Computed values

CoPtNi6Si4 (Pm); MACE-MPA-0 (machine-learned potential); atomic volume: 11.4 Å3/atom
GeSi3 (C2/m, No. 12), uniaxial strain ε = -1.5% along [100]; GFN1-xTB (tight binding); atomic volume: 22.3 Å3/atom